{"formula": "triclinic Pb₄S₂SeTe", "sg": "P1̄, no. 2", "xc": "r2SCAN meta-GGA", "lattice constant a [Å]": 4.360, "unit-cell edge length b [Å]": 7.531, "unit cell dimension c [Å]": 15.14}
{"formula": "(112̄0)-oriented trigonal In₄NP₃ surface", "sg": "P3m1, no. 156", "case": "film 10.0 angstroms in thickness", "xc": "HISS", "calculated direct band gap [eV]": 1.559}
{"formula": "(010)-oriented monoclinic Zn₃Ni₇ surface", "sg": "C2/m, no. 12", "case": "film 7.2 angstroms in thickness", "xc": "DFT (PBEsol)", "DOS within ~0.2 eV of EF [states/eV per atom]": 1.102, "spin polarization around the Fermi energy [%]": -45.88, "highest spin moment of any atom [Bohr magnetons]": 0.488}
{"formula": "monoclinic HfH₂S₂", "sg": "C2/m, no. 12", "xc": "r2SCAN+D3(BJ)", "K0 [GPa]": 20}
{"formula": "orthorhombic SnSeTe", "sg": "Pnma, no. 62", "xc": "MS-B86bl", "DOS within ~0.4 eV of EF [states/eV per atom]": 0.255}
{"formula": "Ba5CaO6", "sg": "C2/m", "xc": "MACE-MPA-0 (machine-learned potential)", "K0 [GPa]": 67}
{"formula": "hexagonal Nb₅Ta₂N₇", "sg": "P6̄m2, no. 187", "xc": "r2SCANh+SOC", "remark": "doubtful", "calculated electronic gap between occupied and empty levels [eV]": 0.055}
{"formula": "(112̄0)-oriented hexagonal Hf₂CBi surface", "sg": "P6₃/mmc, no. 194", "case": "film 3.4 angstroms in thickness", "xc": "r2SCAN meta-GGA", "DOS within ~0.2 eV of EF [states/eV per atom]": 0.332}
{"formula": "monoclinic Ta₂TiC₂", "sg": "C2/c, no. 15", "xc": "DFT (PBEsol)", "K0 [GPa]": 234}
{"formula": "CsTcCl6", "sg": "R-3m", "case": "neutral Tc vacancy, 32-atom cell", "xc": "DFT (PBEsol)", "DOS within ~0.4 eV of EF [states/eV per atom]": 1.137}
{"formula": "hexagonal ZrO", "sg": "P-62m", "xc": "HSE12", "DOS within ~0.4 eV of EF [states/eV per atom]": 0.019}
{"formula": "YAP (AlYO₃)", "case": "selenium replacing aluminum, 1 out of 8", "xc": "r2SCAN meta-GGA", "total spin moment per cell [Bohr magnetons]": 1, "highest spin moment of any atom [Bohr magnetons]": 0.337}
{"formula": "tetragonal Ni₂PtCoGe₂", "sg": "P4mm, no. 99", "xc": "SOGGA", "DOS within ~0.4 eV of EF [states/eV per atom]": 0.836}
{"formula": "rhombohedral Bi₂HgRb₂Cs₂", "sg": "R3̄m, no. 166", "xc": "DFT (PBEsol)", "V/N [Å^3/atom]": 53.0}
{"formula": "rhombohedral AsP", "sg": "R3̄m, no. 166", "case": "tellurium replacing phosphorus, 1 out of 26", "xc": "HSE06+D3(BJ)", "remark": "doubtful: it includes the strain energy of another functional's geometry", "substitutional energy [eV]": 1.50}
{"formula": "(100)-oriented tetragonal MnNaRb₂F₆ surface", "sg": "I4/mmm, no. 139", "case": "film 5.9 angstroms in thickness", "xc": "PET-OMat-S (machine-learned potential)", "surface energy γ [J/m²]": 0.36}